According to PBEsol+D3, Hg$_{3}$Sr (P6$_{3}$/mmc) has a D(E) averaged from about 0.4 eV below to about 0.4 eV above E$_{F}$ of 0.485 states/eV per atom. According to DFT-HSE06, a neutral Zr vacancy (next to 3 C) in Zr3AlCN (P-3m1) (36-atom cell) has a D(E) averaged from about 0.4 eV below to about 0.4 eV above E$_{F}$ of 0.347 states/eV per atom. According to r²SCAN+rVV10, a neutral Si vacancy (V$_{\mathrm{Si}}$) in XA-type CoFe$_{2}$Si (32-atom simulation cell) has a D(E) averaged from about 0.4 eV below to about 0.4 eV above E$_{F}$ of 0.547 states/eV per atom, a spin polarisation of the electronic states near the Fermi level of -17.60 %, a total magnetization of the cell of 45.4 Bohr magnetons and a maximum spin magnetic moment on a single atom of 2.861 Bohr magnetons. At the rev-vdW-DF2 level, Al$_{3}$TeSe$_{3}$ (Pm) shows a D(E) averaged from about 0.4 eV below to about 0.4 eV above E$_{F}$ of 0.194 states/eV per atom and a mixing energy relative to Al$_{3}$Se$_{4}$ and Al$_{3}$Te$_{4}$ in the R$\bar{3}$m structure of 20.27 meV atom⁻¹. According to DFT-PBEsol, a neutral Ca-on-Pd antisite (site 1 of 4) in BaCa3Pd8 (P3m1) (36-atom cell) has a D(E) averaged from about 0.4 eV below to about 0.4 eV above E$_{F}$ of 0.408 states/eV per atom. According to OFR2, delta-Al$_{3}$Pd$_{2}$ has a D(E) averaged from about 0.4 eV below to about 0.4 eV above E$_{F}$ of 0.237 states/eV per atom. According to DFT-r2SCAN, Ba on the Sr site (Ba$_{\mathrm{Sr}}$) (site 2 of 2) in Ta$_{2}$ScSr$_{3}$O$_{9}$ (P$\bar{3}$m1) (substituted fraction x = 1/6) has a D(E) averaged from about 0.4 eV below to about 0.4 eV above E$_{F}$ of 0.190 states/eV per atom. At the HSE06+D3(BJ) level, Ti on the Hf site (Ti$_{\mathrm{Hf}}$) (site 2 of 3) in TaZrHf$_{3}$S$_{10}$ (P3m1) (substituted fraction x = 1/9) shows a D(E) averaged from about 0.4 eV below to about 0.4 eV above E$_{F}$ of 0.200 states/eV per atom. According to sX-LDA, a neutral In vacancy (V$_{\mathrm{In}}$) in InCa$_{4}$Sb (P4/mmm) (24-atom simulation cell) has a D(E) averaged from about 0.4 eV below to about 0.4 eV above E$_{F}$ of 0.473 states/eV per atom. At the DFT-PBEsol level, a neutral Ba vacancy (V$_{\mathrm{Ba}}$) (site 1 of 3) in RhBa$_{2}$ (P$\bar{3}$m1) (36-atom simulation cell) shows a D(E) averaged from about 0.4 eV below to about 0.4 eV above E$_{F}$ of 0.677 states/eV per atom. According to DFT (LDA), Al$_{2}$CuPt$_{3}$ (P4/mmm) has a D(E) averaged from about 0.4 eV below to about 0.4 eV above E$_{F}$ of 0.311 states/eV per atom. According to DFT-HSE06, P on the O site (P$_{\mathrm{O}}$) in Zr$_{6}$NO (P$\bar{3}$1c) (substituted fraction x = 1/4) has a D(E) averaged from about 0.4 eV below to about 0.4 eV above E$_{F}$ of 0.441 states/eV per atom. According to TM, Cl substituting for N in Ba3FeN3 (P63/m) (1 in 12) (remark: doubtful) has a D(E) averaged from about 0.4 eV below to about 0.4 eV above E$_{F}$ of 0.306 states/eV per atom, a spin polarisation of the electronic states near the Fermi level of 13.00 %, a total magnetization of the cell of 4.17 Bohr magnetons and a maximum spin magnetic moment on a single atom of 2.030 Bohr magnetons. At the optB86b-vdW level, Sb substituting for Sn (next to 4 Ag, 2 Cu and 8 Ni) in Ni8AgCu3Sn4 (P4/mmm) (1 in 8) shows a D(E) averaged from about 0.4 eV below to about 0.4 eV above E$_{F}$ of 0.550 states/eV per atom. At the DFT-PBEsol level, Al on the W site (Al$_{\mathrm{W}}$) in W$_{2}$B (I4/mcm) (substituted fraction x = 1/16) shows a D(E) averaged from about 0.4 eV below to about 0.4 eV above E$_{F}$ of 0.478 states/eV per atom. According to DFT-PBEsol, Cl on the O site (Cl$_{\mathrm{O}}$) in AlLa$_{2}$SrO (P2/m) (substituted fraction x = 1/6) has a D(E) averaged from about 0.4 eV below to about 0.4 eV above E$_{F}$ of 0.607 states/eV per atom. According to DFT-HSE06, a neutral Y-on-Al antisite in MgY2Al (P4/mmm) (32-atom cell) has a D(E) averaged from about 0.4 eV below to about 0.4 eV above E$_{F}$ of 0.654 states/eV per atom. According to rev-vdW-DF2, Ga on the Zn site (Ga$_{\mathrm{Zn}}$) in ZnRhCa (C2/m) (substituted fraction x = 1/12) has a D(E) averaged from about 0.4 eV below to about 0.4 eV above E$_{F}$ of 0.590 states/eV per atom. According to AM05, In on the Zn site (In$_{\mathrm{Zn}}$) in ZnCoSr$_{3}$O$_{6}$ (R$\bar{3}$c) (substituted fraction x = 1/4) has a D(E) averaged from about 0.4 eV below to about 0.4 eV above E$_{F}$ of 0.368 states/eV per atom, a spin polarisation of the electronic states near the Fermi level of -66.82 %, a total magnetization of the cell of 2.998 Bohr magnetons and a maximum spin magnetic moment on a single atom of 0.689 Bohr magnetons. At the mBEEF level, Ni$_{2}$Sr$_{2}$As$_{2}$N (C2/m) shows a D(E) averaged from about 0.4 eV below to about 0.4 eV above E$_{F}$ of 0.573 states/eV per atom. At the r²SCAN+SOC level, neutral antisite Zn on the Bi sublattice (Zn$_{\mathrm{Bi}}$) in BiZnPd$_{6}$ (P4/mmm) (32-atom simulation cell) shows a D(E) averaged from about 0.4 eV below to about 0.4 eV above E$_{F}$ of 0.750 states/eV per atom. According to DFT-PBEsol, SrIr2GaSn (P4/nmm) has a D(E) averaged from about 0.4 eV below to about 0.4 eV above E$_{F}$ of 0.440 states/eV per atom. At the SOGGA level, Te on the P site (Te$_{\mathrm{P}}$) in W$_{3}$P (C2) (substituted fraction x = 1/8) shows a D(E) averaged from about 0.4 eV below to about 0.4 eV above E$_{F}$ of 0.611 states/eV per atom. At the DFT-PBEsol level, Ni on the Co site (Ni$_{\mathrm{Co}}$) (site 3 of 3) in Al$_{6}$Co$_{5}$Ru (Cmmm) (dopant: Ni, 20%) shows a D(E) averaged from about 0.4 eV below to about 0.4 eV above E$_{F}$ of 0.425 states/eV per atom. According to DFT-PBEsol, O on the N site (O$_{\mathrm{N}}$) in Zr$_{2}$Hf$_{3}$C$_{4}$N (R$\bar{3}$m) (substituted fraction x = 1/4) has a D(E) averaged from about 0.4 eV below to about 0.4 eV above E$_{F}$ of 0.202 states/eV per atom. At the DFT-r2SCAN level, Cr substituting for V (next to 2 Ru and 6 V) in V8Ru (I4/mmm) (1 in 24) shows a D(E) averaged from about 0.4 eV below to about 0.4 eV above E$_{F}$ of 1.153 states/eV per atom. At the DFT-PBEsol level, Ta on the vanadium site (Ta$_{\mathrm{V}}$) in Pt$_{6}$VTi (P4/mmm) (substituted fraction x = 1/4) shows a D(E) averaged from about 0.4 eV below to about 0.4 eV above E$_{F}$ of 0.781 states/eV per atom, a spin polarisation of the electronic states near the Fermi level of 52.25 %, a total magnetization of the cell of 5.054 Bohr magnetons and a maximum spin magnetic moment on a single atom of 1.589 Bohr magnetons. At the DFT-HSE06 level, a neutral P vacancy (V$_{\mathrm{P}}$) (9-fold site) in Ni$_{4}$Sc$_{3}$P$_{4}$ (C2/m) (33-atom simulation cell) shows a D(E) averaged from about 0.4 eV below to about 0.4 eV above E$_{F}$ of 0.289 states/eV per atom. At the DFT-PBEsol level, Ga on the Zn site (Ga$_{\mathrm{Zn}}$) in ZnPtSr$_{2}$ (Amm2) (substituted fraction x = 1/6) shows a D(E) averaged from about 0.4 eV below to about 0.4 eV above E$_{F}$ of 0.568 states/eV per atom. At the DFT-HSE06 level, Mo on the Mn site (Mo$_{\mathrm{Mn}}$) in MnW$_{2}$Ti (F$\bar{4}$3m) (substituted fraction x = 1/8) shows a D(E) averaged from about 0.4 eV below to about 0.4 eV above E$_{F}$ of 0.617 states/eV per atom. At the r²SCAN+SOC level, Ba2Pt3ZnSi4 (C222) shows a D(E) averaged from about 0.4 eV below to about 0.4 eV above E$_{F}$ of 0.454 states/eV per atom. At the PBEsol+SOC level, tetragonal YSi$_{2}$ shows a D(E) averaged from about 0.4 eV below to about 0.4 eV above E$_{F}$ of 0.429 states/eV per atom.